Calculated properties

Formula; Symmetry; Functional; Elastic Debye temperature θ_D [K]
L12 NiPt₃; Pm3̄m; rev-vdW-DF2; 297.5